Simulation summary

Q: What does rev-vdW-DF2//r²SCAN+rVV10 give for an inhibitor layer of aniline (bound by aniline → C6H6N* + ½ H2) on clean (111) surface of copper (A = 1.48 nm² per cell) (remark: r2SCAN+rVV10 missed its lab check on layers' densities and losses)?
A: The reaction energy per newly adsorbed molecule as the surface density rises from 0 to 0.7 molecules/nm² is -0.10 eV, the reaction energy per newly adsorbed molecule as the surface density rises from 0.7 to 1.3 molecules/nm² is -0.05 eV, the reaction energy per newly adsorbed molecule as the surface density rises from 1.3 to 2 molecules/nm² is -0.12 eV, the reaction energy per newly adsorbed molecule as the surface density rises from 2 to 2.7 molecules/nm² is -0.22 eV, the reaction energy per newly adsorbed molecule as the surface density rises from 2.7 to 3.4 molecules/nm² is -0.14 eV and the reaction energy per newly adsorbed molecule as the surface density rises from 3.4 to 4 molecules/nm² is -0.34 eV.

Q: What does rev-vdW-DF2//r²SCAN+rVV10 give for an inhibitor layer of CF3C2H4SH (bound by CF3C2H4SH + OH* → C3H4SF3* + H2O) on amorphous SiO2 surface with an OH density of 4.1 nm⁻² (A = 1.45 nm² per cell) (remark: r2SCAN+rVV10 missed its lab check on layers' densities and losses; one patch of a glass that a learned potential made; the slab has a lower form; this layer may not form)?
A: The reaction energy per newly adsorbed molecule as the surface density rises from 0 to 0.7 molecules/nm² is 0.23 eV, the reaction energy per newly adsorbed molecule as the surface density rises from 0.7 to 1.4 molecules/nm² is 0.42 eV, the reaction energy per newly adsorbed molecule as the surface density rises from 1.4 to 2.1 molecules/nm² is 0.30 eV and the reaction energy per newly adsorbed molecule as the surface density rises from 2.1 to 2.8 molecules/nm² is 0.39 eV.

Task: estimate the ωB97M-V//r²SCAN+rVV10 result for an inhibitor layer of pyrrole (bound by pyrrole + OH* → C4H4N* + H2O) on amorphous Al2O3 surface with an OH density of 7.2 nm⁻² (A = 1.11 nm² per cell) (remark: r2SCAN+rVV10 missed its lab check on layers' densities and losses; one patch of a glass that a learned potential made; sensitive to the site; the slab has a lower form; this layer may not form).
Answer: reaction energy per newly adsorbed molecule as the surface density rises from 0 to 0.9 molecules/nm² -0.01 eV, reaction energy per newly adsorbed molecule as the surface density rises from 0.9 to 1.8 molecules/nm² 0.11 eV, reaction energy per newly adsorbed molecule as the surface density rises from 1.8 to 2.7 molecules/nm² 0.21 eV and reaction energy per newly adsorbed molecule as the surface density rises from 2.7 to 3.6 molecules/nm² 0.86 eV

Q: What does rev-vdW-DF2//r²SCAN+rVV10 give for an inhibitor layer of N,N-dimethylaniline (bound by PhNMe2 → C8H10N* + ½ H2) on bare Mo(110) (1.54 nm² cell) (remark: r2SCAN+rVV10 missed its lab check on layers' densities and losses)?
A: The reaction energy per newly adsorbed molecule as the surface density rises from 0 to 0.7 molecules/nm² is -3.26 eV, the reaction energy per newly adsorbed molecule as the surface density rises from 0.7 to 1.3 molecules/nm² is -2.88 eV and the reaction energy per newly adsorbed molecule as the surface density rises from 1.3 to 2 molecules/nm² is -2.30 eV.

Task: estimate the optB88-vdW//r²SCAN+rVV10 result for an inhibitor layer of aniline (bound by aniline + NH2* → C6H6N* + NH3) on aminated monoclinic HfO2(001) surface with 3.8 NH2 and 3.8 OH groups per nm² (all in bridging sites) (A = 1.06 nm² per cell) (remark: r2SCAN+rVV10 missed its lab check on layers' densities and losses; the slab has a lower form).
Answer: reaction energy per newly adsorbed molecule as the surface density rises from 0 to 0.9 molecules/nm² -0.08 eV, reaction energy per newly adsorbed molecule as the surface density rises from 0.9 to 1.9 molecules/nm² -0.20 eV, reaction energy per newly adsorbed molecule as the surface density rises from 1.9 to 2.8 molecules/nm² -0.25 eV and reaction energy per newly adsorbed molecule as the surface density rises from 2.8 to 3.8 molecules/nm² -0.39 eV

Q: What does r²SCAN+rVV10 give for an inhibitor layer of butylsilane (bound by SiH3(nBu) → SiC4H11* + ½ H2) on clean (100) surface of TiN (A = 1.78 nm² per cell) (remark: this method missed its lab check on layers' densities and losses; its electronic state is in doubt)?
A: The reaction energy per newly adsorbed molecule as the surface density rises from 2.2 to 3.4 molecules/nm² is -0.18 eV, the reaction energy per newly adsorbed molecule as the surface density rises from 3.4 to 3.9 molecules/nm² is -0.26 eV, the reaction energy per newly adsorbed molecule as the surface density rises from 3.9 to 4.5 molecules/nm² is -0.24 eV and the reaction energy per newly adsorbed molecule as the surface density rises from 4.5 to 5 molecules/nm² is -0.49 eV.

Task: estimate the r²SCAN+rVV10 on rev-vdW-DF2 geometries result for an ordered monolayer of the sulfonic acid C8H18O3S (R-SO3H → RSO3* + ½ H2, R = octyl) on pristine (110) facet of W (remark: not checked against measurements; a small difference, which magnifies errors).
Answer: incremental reaction energy per added molecule (3.54 → 4.04 nm⁻², negative if exothermic) -4.0 eV and incremental reaction energy per added molecule (4.04 → 4.72 nm⁻², negative if exothermic) -4.0 eV

Task: estimate the BEEF-vdW on rev-vdW-DF2 geometries result for an ordered monolayer of the carboxylic acid C13H26O2 (R-COOH → RCOO* + ½ H2, R = dodecyl) on pristine (0001) facet of Ru (remark: not checked against measurements; a small difference, which magnifies errors).
Answer: incremental reaction energy per added molecule (3.97 → 4.54 nm⁻², negative if exothermic) -1.6 eV and incremental reaction energy per added molecule (4.54 → 5.29 nm⁻², negative if exothermic) -2.3 eV